At the HSE06+D3(BJ) level, OsHBr$_6$ in C2/m (at 8 GPa) shows a highest spin magnetic moment among all atomic sites of 0.002 Bohr magnetons.
At the r2SCAN meta-GGA level, Zn$_2$HgSe$_3$ in I2$_1$2$_1$2$_1$ shows a volume per atom of 22.4 Å³/atom.
At the DFT-LDA level, TaRh in P4/mmm shows an enthalpy of formation of -0.49 eV atom⁻¹.
According to r2SCAN meta-GGA, PdAu in R$\bar{3}$m has an in-plane ρ$_0$ × λ (⊥ c) of 8.271 10⁻¹⁶ Ω m² and a ρ$_0$ × λ (∥ c) of 13.99 10⁻¹⁶ Ω m².
At the r2SCAN meta-GGA level, hcp Ru in P63/mmc (+2% uniaxial strain along [1-100], other dimensions held) shows a nearest-neighbor distance averaged over all atoms of 2.650 angstrom, a shortest Ru–X distance (X in the first shell) of 2.650 angstrom and a longest Ru–neighbour distance in the first coordination sphere of 2.742 angstrom.
At the optB88-vdW level, CdSbCl in P2$_1$/m shows a directionally averaged hole effective mass (harmonic mean) of 0.621 m_0, a G$_H$ of 10.98 GPa, a Young's modulus E in the Hill approximation of 28.56 GPa and an isotropic Poisson ratio (VRH) of 0.300.
At the r2SCAN meta-GGA level, NiBi$_2$ in C2/m (remark: without LO-TO splitting) shows a highest phonon wavenumber at q = 0 (without LO–TO splitting) of 211 cm-1.
According to HSE06 hybrid DFT, FeMn3B2 in Fmm2 (+2% biaxial strain in the (001) plane) has a lowest zone-centre optic mode frequency (negative when imaginary) of 138.2 cm-1.
At the GFN1-xTB (tight binding) level, BeSe in P4/nmm (-0.5% uniaxial strain along [100]) shows a volume per atom of 19.2 Å³/atom.
According to mBJ, MgCd3Pb2O8 in R-3m (on the lattice of MgCd3Sn2O8) has a calculated minimum direct band gap of 1.159 eV.
At the r2SCAN meta-GGA level, ZnSnBi$_2$ in I$\bar{4}$2d shows a volume per atom of 34.7 Å³/atom.
At the HSE06 hybrid DFT level, K$_3$Mg$_2$BiO$_6$ in C2/m shows an average bond length from Mg to its 6 closest atoms of 2.176 angstrom.
At the HSE06 hybrid DFT level, Pb$_7$SSe$_5$Te in R3m shows a calculated electronic band gap of 0.71 eV.
At the DFT (PBEsol) level, CoNi$_5$ in P4/mmm shows a C13 of 181.8 GPa, a C33 of 334.0 GPa, a C44 of 156.0 GPa, a highest spin magnetic moment among all atomic sites of 1.711 Bohr magnetons, an isotropic Poisson ratio (VRH) of 0.288 and a speed of sound (longitudinal, polycrystalline) of 6.429 km/s.
According to PET-OMat-S (machine-learned potential), LiTlZrF6 in P312 has a lowest zone-centre optic mode frequency (negative when imaginary) of 46.03 cm-1.
At the r2SCAN+rVV10 level, D022 VPd$_3$ (+3% shear strain between [100] and [001]) shows a density of states N(E) averaged over approximately E$_F$ ± 0.2 eV of 0.811 states/eV per atom, a mean magnitude of the group velocity on the Fermi surface of 3.330 10⁵ m/s, a spin polarization near E$_F$ of 43.07 % and a highest spin magnetic moment among all atomic sites of 1.438 Bohr magnetons.